{"compound": "Tl2WF6", "space_group": "P21/c", "method": "r²SCAN+U", "thallium 6s occupation number per atom": 1.9, "occupied Tl 6s band centre relative to the VBM [eV]": -3.58, "thallium 6p occupation number per atom": 0.4, "occupied Tl 6p band centre relative to the VBM [eV]": -5.03, "tungsten 5d occupation number per atom": 3.3, "occupied W 5d band centre relative to the VBM [eV]": -3.98}
{"compound": "AgVWO6", "space_group": "P-31c", "method": "DFT (r2SCAN)", "modulus of rigidity [GPa]": 31.4, "E [GPa]": 84.6, "Poisson's ratio (μ)": 0.35, "density ρ [g/cm^3]": 6.68, "modulus of hydrostatic compression [GPa]": 71.1, "universal anisotropy index A^U": 2.4}
{"compound": "ZrNiAl-type YbPdSn", "method": "hybrid DFT (HSE06)", "theoretical electronic band gap [eV]": 0.00}
{"compound": "La3Pt4Ge2", "space_group": "C2/m", "method": "DFT (r2SCAN)", "mean atomic volume [Å3/atom]": 22.9}
{"compound": "CsOsTeO6", "space_group": "Imma", "method": "r²SCAN shifted to the HSE06 gap", "refractive index n (λ → ∞)": 2.34, "electronic part of the relative permittivity (εel)": 5.50, "refractive index at 589 nm": 2.93, "optical birefringence (λ → ∞)": 0.570, "optical birefringence at 589 nm": 1.750, "photon energy at which the direct absorption coefficient reaches 1 μm⁻¹ [eV]": 1.91}
{"compound": "Hg2TcBr8", "space_group": "C2/m", "method": "r²SCAN+rVV10", "Tc–Br nearest-neighbor distance [angstrom]": 2.52, "Hg–Br nearest-neighbor distance [angstrom]": 2.70}
{"compound": "FeNiRhIr", "space_group": "Pmm2", "method": "DFT (r2SCAN)", "single-crystal elastic constant C11 [GPa]": 386, "single-crystal elastic constant C12 [GPa]": 218, "single-crystal elastic constant C13 [GPa]": 111, "single-crystal elastic constant C22 [GPa]": 320, "single-crystal elastic constant C23 [GPa]": 207, "single-crystal elastic constant C33 [GPa]": 416}
{"compound": "Ba2MgZn3Sn4", "space_group": "P-4m2", "system": "Mössbauer hyperfine parameters of 119Sn", "method": "DFT (r2SCAN)", "mean IS (vs. CaSnO3 or SnO2) [mm/s]": 2.05}
{"compound": "C8H12Cl2N6O4", "space_group": "C2/c", "method": "r²SCAN+rVV10", "carbon 2p occupation number per atom": 2.1, "occupied C 2p band centre relative to the VBM [eV]": -6.17, "hydrogen 1s occupation number per atom": 0.5, "occupied H 1s band centre relative to the VBM [eV]": -8.68, "oxygen 2p occupation number per atom": 4.6, "occupied O 2p band centre relative to the VBM [eV]": -3.75}
{"compound": "UFe3B2", "space_group": "P6/mmm", "method": "DFT (r2SCAN)", "interband part of Im ε(ω) at a photon energy of 0.5 eV": 56, "interband part of Im ε(ω) at a photon energy of 0.75 eV": 40, "interband part of Im ε(ω) at a photon energy of 1 eV": 36, "interband part of Im ε(ω) at a photon energy of 1.25 eV": 32, "interband part of Im ε(ω) at a photon energy of 1.5 eV": 33, "interband part of Im ε(ω) at a photon energy of 2 eV": 26}
{"compound": "Sc3Pt2Zn", "space_group": "P-3m1", "method": "DFT (r2SCAN)", "ε1 at 633 nm": -4.7, "ε2 at 633 nm": 8.2}
{"compound": "La3Pt8Sn3", "space_group": "C2/m", "method": "DFT (r2SCAN)", "⟨q_Bader⟩(La) [e]": 1.71, "⟨q_Bader⟩(Pt) [e]": -0.91, "⟨q_Bader⟩(Sn) [e]": 0.73}
{"compound": "Au3GeSb2", "space_group": "I4/mmm", "method": "DFT (r2SCAN)", "interband part of Im ε(ω) at a photon energy of 3 eV": 7.4, "interband part of Im ε(ω) at a photon energy of 5 eV": 3.6}
{"compound": "Ca2NiRh4As3", "space_group": "P-4m2", "method": "DFT (r2SCAN)", "magnitude of e²qQ/h at the Ni site [MHz]": 6.72, "maximum nickel nuclear quadrupole resonance (NQR) frequency [MHz]": 3.36}
{"compound": "Sr3Pd3Zn2", "space_group": "Cmcm", "method": "DFT (r2SCAN)", "plasma frequency [eV]": 3.28, "rms electron group velocity at EF [×10⁵ m/s]": 4.93, "ρλ [×10⁻¹⁶ Ω m²]": 24.4, "min. plasma freq. [eV]": 2.53, "Drude plasma energy (maximum over directions) [eV]": 3.82, "ρ × λ (best axis) [×10⁻¹⁶ Ω m²]": 19.0}
{"compound": "MgIr3", "space_group": "Cmmm", "method": "DFT (r2SCAN)", "L* value": 88, "a*": 0.00, "CIELAB b*": 3, "CIELAB chroma C*": 3}